Calculated properties

Within DFT (LDA), the (10-10) surface of ReB2-type RuB2 (10.0 Å film) is found to have a density of states within about 0.2 eV of the Fermi level of 0.370 states/eV per atom. Within DFT-HSE06, the (10-10) surface of trigonal Co1 Pd1 Sb2 (space group P-3m1, no. 164) (13.7 Å film) is found to have a density of states within about 0.2 eV of the Fermi level of 0.451 states/eV per atom. Within DFT-r2SCAN, Rh3Zn2Sb (space group P-3m1) is found to have a density of states within about 0.2 eV of the Fermi level of 0.519 states/eV per atom. The (110) surface of tetragonal Au1 Mo1 V2 (space group P4/mmm, no. 123) (6.6 Å film) was studied in vdW-DF3-opt1, where its density of states within about 0.2 eV of the Fermi level equals 1.200 states/eV per atom. Within DFT-r2SCAN, the (100) surface of Mg2Pd3Zn4 (space group C2/m) (8.3 Å film) is found to have a density of states within about 0.2 eV of the Fermi level of 0.318 states/eV per atom. Within optPBE-vdW, the (100) surface of IrSi (space group P21/c) (12.6 Å film) is found to have a density of states within about 0.2 eV of the Fermi level of 0.416 states/eV per atom. The (0001) surface of rhombohedral Se3 Sn2 (space group R-3c, no. 167) (9.7 Å film) was studied in DFT-r2SCAN, where its density of states within about 0.2 eV of the Fermi level equals 0.641 states/eV per atom. Within MS1, the (11-20) surface of hexagonal La1 P1 Rh1 (space group P63/mmc, no. 194) (4.1 Å film) is found to have a density of states within about 0.2 eV of the Fermi level of 1.264 states/eV per atom. A thin (10-11)-oriented layer of Mo1 Ta6 (about 8 Å thick ({653} on the underlying cubic axes)) was studied in DFT-r2SCAN, where its density of states within about 0.2 eV of the Fermi level equals 1.073 states/eV per atom. Within DFT-HSE06, the (110) surface of tetragonal Pt8 Sb1 (space group I4/mmm, no. 139) (11.9 Å film) is found to have a density of states within about 0.2 eV of the Fermi level of 0.790 states/eV per atom. Within GAM, the (010) surface of monoclinic Al2 Au5 Zn2 (space group C2/m, no. 12) (6.5 Å film) is found to have a density of states within about 0.2 eV of the Fermi level of 0.365 states/eV per atom. Within v2-sregTM, orthorhombic Pd3 S1 (space group Cmcm, no. 63) is found to have a density of states within about 0.2 eV of the Fermi level of 0.388 states/eV per atom. Within DFT-PBEsol, rhombohedral Ag2 Co3 Cu2 (space group R3m, no. 160) is found to have a density of states within about 0.2 eV of the Fermi level of 0.688 states/eV per atom, a spin polarisation near the Fermi level of -55.24 % and a largest spin moment on one atom of 1.712 μB. A nanosheet of monoclinic S4 Sn1 W1 (space group Cm, no. 8) (3 layers) was studied in rMS-RPBEl, where its density of states within about 0.2 eV of the Fermi level equals 0.285 states/eV per atom. tetragonal Mg2 Sr1 Zn2 (space group I4/mmm, no. 139) was studied in DFT-r2SCAN, where its density of states within about 0.2 eV of the Fermi level equals 0.575 states/eV per atom. Within optB88-vdW, the (001) surface of monoclinic Ga2 Sr5 (space group C2/c, no. 15) (8.1 Å film) is found to have a density of states within about 0.2 eV of the Fermi level of 1.231 states/eV per atom. MgZr2Ir3 (space group P4/mmm) was studied in DFT-HSE06, where its density of states within about 0.2 eV of the Fermi level equals 0.416 states/eV per atom. Within r²SCAN+SOC, the (110) surface of Sc5RhAu4 (space group P4/mmm) (7.0 Å film) is found to have a density of states within about 0.2 eV of the Fermi level of 0.735 states/eV per atom. tetragonal Ir1 Zn8 (space group I4/mmm, no. 139) was studied in DFT-HSE06, where its density of states within about 0.2 eV of the Fermi level equals 0.238 states/eV per atom. The (110) surface of cubic Ba2 Ca1 Sr1 (space group F-43m, no. 216) (9.9 Å film) was studied in DFT-r2SCAN (remark: doubtful), where its density of states within about 0.2 eV of the Fermi level equals 1.364 states/eV per atom. Within DFT-HSE06, a thin (10-10)-oriented layer of Rh1 Sb2 Sr6 (about 8 Å thick (on the ordered crystal's own axes)) is found to have a density of states within about 0.2 eV of the Fermi level of 0.452 states/eV per atom. Within optB88-vdW, the (11-20) surface of rhombohedral C1 Ge1 Si8 (space group R3m, no. 160) (5.6 Å film) is found to have a density of states within about 0.2 eV of the Fermi level of 0.279 states/eV per atom. Within TASK, monoclinic Rh1 Sn1 Y2 (space group P21/m, no. 11) is found to have a density of states within about 0.2 eV of the Fermi level of 0.374 states/eV per atom. A nanosheet of orthorhombic Nb1 Se5 (space group Cmcm, no. 63) (1 layer) was studied in DFT (LDA), where its density of states within about 0.2 eV of the Fermi level equals 0.301 states/eV per atom. The (110) surface of tetragonal Al4 Mg1 Pd5 (space group P4/mmm, no. 123) (4.3 Å film) was studied in DFT-r2SCAN (remark: doubtful), where its density of states within about 0.2 eV of the Fermi level equals 0.423 states/eV per atom. The (11-20) surface of trigonal C1 N3 Ta2 V2 (space group P3m1, no. 156) (7.8 Å film) was studied in DFT-PBEsol, where its density of states within about 0.2 eV of the Fermi level equals 0.641 states/eV per atom. Within DFT-HSE06, the (100) surface of tetragonal Fe8 Pt1 (space group I4/mmm, no. 139) (4.3 Å film) is found to have a density of states within about 0.2 eV of the Fermi level of 0.345 states/eV per atom, a spin polarisation near the Fermi level of -5.68 % and a largest spin moment on one atom of 3.279 μB. Within TM, monoclinic Te4 V1 Zr1 (space group P2/m, no. 10) (remark: doubtful) is found to have a density of states within about 0.2 eV of the Fermi level of 0.463 states/eV per atom. The (110) surface of Ta3Ru2Al (space group P4/mmm) (8.4 Å film) was studied in DFT-r2SCAN, where its density of states within about 0.2 eV of the Fermi level equals 0.557 states/eV per atom. LiUN2 (space group I41/amd) was studied in PBEsol+SOC (remark: doubtful), where its density of states within about 0.2 eV of the Fermi level equals 1.139 states/eV per atom, its largest spin moment on one atom equals 0.590 μB and its largest orbital moment on one atom, in size equals 0.647 μB. Within HSE12, the (11-20) surface of hexagonal As1 Ni1 P1 Zr2 (space group P63/mmc, no. 194) (5.7 Å film) is found to have a density of states within about 0.2 eV of the Fermi level of 0.359 states/eV per atom. The (11-20) surface of Fe7Co (space group P-6m2) (3.6 Å film) was studied in DFT-r2SCAN (remark: doubtful: the cells may differ in a second way, such as a distortion that only some of them made, so their differences needn't come from the stated change), where its density of states within about 0.2 eV of the Fermi level equals 0.811 states/eV per atom, its spin polarisation near the Fermi level equals -46.11 % and its largest spin moment on one atom equals 3.215 μB.